Computed values

LiYbCu2P2 (space group P-3m1), (10-10) surface, 3.4 Å film / HSE06 (remark: doubtful: it includes the strain energy of another functional's geometry) / surface energy 1.41 J/m²
Ba-Pd-Ag compound BaPdAg2 (space group R-3m, #166), (11-20) face, 6.9 Å thick / r2SCAN / surface energy 0.81 J/m²
lanthanum iridium tin germanide (La3IrSn3Ge2) (space group P-62m, #189), (10-10) face, 6.6 Å thick / mBEEF (remark: doubtful: it includes the strain energy of another functional's geometry) / surface energy 0.59 J/m²
Sc-Pt-Ni compound Sc4PtNi3 (space group R-3m, #166), (11-20) face, 8.9 Å thick / r2SCAN / surface energy 1.37 J/m²
Mn-Co compound MnCo5 (space group P4/mmm, #123), (110) face, 3.4 Å thick / HSE06 (remark: doubtful: it includes the strain energy of another functional's geometry) / surface energy 1.45 J/m²
Mg-La compound MgLa2 (space group Cmcm, #63), (001) face, 8.6 Å thick / PBEsol+D3(BJ) (remark: doubtful: it includes the strain energy of another functional's geometry) / surface energy 1.13 J/m²
Sr-Mg-Pt-Ga compound SrMgPtGa2 (space group Imm2, #44), (100) face, 6.5 Å thick / MACE-MPA-0 (machine-learned potential) / surface energy 0.83 J/m²
SrPd2P4 (space group I4/mmm), (100) surface, 3.4 Å film / HISS (remark: doubtful: it includes the strain energy of another functional's geometry) / surface energy 0.76 J/m²
CuInS2 (copper indium disulfide) (space group R3m, #160), (11-20) face, 5.8 Å thick / r2SCAN+D4 / surface energy 0.57 J/m²
Po (space group Pm-3m), (111) surface, 11.4 Å film / r2SCAN / surface energy 0.25 J/m²
HfSbTe (space group Immm, #71), (100) face, 5.8 Å thick / SevenNet-0 (machine-learned potential) / surface energy 0.88 J/m²
Sc2SiS (space group R-3m, #166), (11-20) face, 3.7 Å thick / LDA (remark: doubtful: it includes the strain energy of another functional's geometry) / surface energy 1.40 J/m²